interface of indium arsenide with Al0.9375Ga0.0625As0.1875Sb0.8125, pseudomorphic on AlSb(001)
functional: HSE06 + spin-orbit coupling
ΔEc (second layer relative to the first layer): 1.27 eV
ΔEv (first layer relative to the second layer): -0.102 eV
calculated bandgap of the first layer: 0.175 eV
calculated bandgap of the second layer: 1.34 eV

F-43m ZnTe(110) on I4/mmm La2O2Te(103), fit 2
functional: r2SCAN+rVV10
ideal work of separation: 0.601 J m⁻²
closest atomic contact across the interface: 2.00 Å
interfacial dipole: 1.55 eV

ruthenium dioxide (110) contact to zirconium nitride chloride monolayer
functional: r2SCAN+rVV10
work of separation without relaxation: 0.310 J m⁻²
interfacial spacing: 2.41 Å
work function Φ of the contact: 5.49 eV
vacuum level (VL) shift due to the added sheet: -0.0982 eV

cubic TmMg(110) grown on tetragonal zinc fluoride (110)
functional: r2SCAN+rVV10
closest atomic contact across the interface: 1.94 Å
interfacial dipole: -0.737 eV

hexagonal ordered Ta0.5Nb0.5N (No. 187)
functional: r2SCAN
bulk modulus B: 347 GPa

cubic calcium(111) grown on 1T'-MoTe2(001)
functional: r2SCAN+rVV10
ideal work of separation: 1.34 J m⁻²
closest atomic contact across the interface: 3.05 Å
work function difference (film minus the substrate): -1.58 eV

bismuth(01-12) contact to platinum ditelluride monolayer
functional: r2SCAN+rVV10 with HSE06 band edges
remark: this method failed a lab check: a barrier's change between two contacts, against spectra
Schottky barrier Φn: 0.578 eV
Schottky barrier Φp: 0.0735 eV

Im-3m Mo(100) on R-3m BaNiF6(10-10)
functional: r2SCAN+rVV10
closest atomic contact across the interface: 2.04 Å
interfacial dipole: -3.15 eV

cubic sodium chloride (100) grown on cubic cobalt aluminate (100)
functional: r2SCAN+rVV10
closest atomic contact across the interface: 2.13 Å
interfacial dipole: -2.22 eV

tetragonal Sr4Cd4SbAs3F4 (No. 99)
functional: r2SCAN+rVV10
ΔHf: -2.05 eV/atom

vertical SiH/lead iodide heterostructure of monolayers
functional: r2SCAN+rVV10 with HSE06 band edges
ΔEc (top layer relative to the bottom layer): 1.60 eV

hexagonal gallium nitride (10-10) contacted by hexagonal thulium(0001)
functional: r2SCAN+rVV10 with HSE06 band edges
remark: this method failed a lab check: a barrier's change between two metals on one substrate; 4f levels left out
Schottky barrier Φn: 0.364 eV
Schottky barrier Φp: 2.84 eV

(10-10) hexagonal Y3NiAl3Si2 surface (No. 189), no spin
functional: r2SCAN
surface formation energy: 1.25 J m⁻²

orthorhombic Pb2OClF(111) grown on monoclinic gallium oxide (100)
functional: r2SCAN+rVV10
ideal work of separation: 0.544 J m⁻²
closest atomic contact across the interface: 1.95 Å
interfacial dipole: -0.994 eV

cubic Mg3PN (No. 221)
functional: r2SCAN
exothermicity of the reaction with Mg(s): 0.00 eV per Mg atom
weight gain in the first step of magnesium uptake: 0.0 %

Pm-3m BaNbO3(100) on I41/amd Mo2N(100), fit 2
functional: r2SCAN+rVV10
ideal work of separation: 3.40 J m⁻²
closest atomic contact across the interface: 2.10 Å
work function difference (film minus the substrate): -1.54 eV

trigonal SrZn2As2(10-11) grown on tetragonal copper indium sulfide (101)
functional: r2SCAN+rVV10
ideal work of separation: 0.582 J m⁻²
closest atomic contact across the interface: 2.32 Å
interfacial dipole: -1.08 eV

monoclinic SrBi2O4(100) covered by rock-salt lithium fluoride (100)
functional: r2SCAN+rVV10 with HSE06 band edges
ΔEv (film relative to the substrate): -4.03 eV
ΔEc (film relative to the substrate): 4.28 eV

fcc platinum(100) grown on tetragonal hafnium oxide (001), fit 2
functional: r2SCAN+rVV10
remark: this method failed a lab check: work of separation
ideal work of separation: 1.49 J m⁻²

interface of GaAs1−xSbx (x = 0.5) with InxAl1−xAs (x = 0.125), pseudomorphic on In0.0625Ga0.9375As(001)
functional: HSE06 + spin-orbit coupling
ΔEc (second layer relative to the first layer): -0.0356 eV
ΔEv (first layer relative to the second layer): 1.08 eV
calculated bandgap of the first layer: 0.861 eV
calculated bandgap of the second layer: 1.91 eV

rhombohedral calcium cyanamide (01-12) grown on cubic silicon(100)
functional: r2SCAN+rVV10
ideal work of separation: 0.825 J m⁻²
closest atomic contact across the interface: 1.94 Å
interfacial dipole: -2.42 eV

cubic scandium fluoride (100) grown on orthorhombic cesium lead bromide (010)
functional: r2SCAN+rVV10
ideal work of separation: 0.550 J m⁻²
closest atomic contact across the interface: 2.76 Å
interfacial dipole: 2.65 eV

PbHg4CdZn3Sn3O16 (P2)
functional: HSE06
calculated direct gap Eg^dir: 1.34 eV
calculated band gap with SOC: 1.33 eV

tetragonal Pt3Ge(112) grown on trigonal MgO2H2(0001), fit 2
functional: r2SCAN+rVV10
closest atomic contact across the interface: 1.92 Å
interfacial dipole: 2.56 eV